Simulation summary

1. Ga2La6BC (space group Cm): SevenNet-0 (machine-learned potential) mean atomic volume 28.2 Å³ per atom
2. CuPt2Co (space group I4/mmm): EAM (force field) mean atomic volume 12.8 Å³ per atom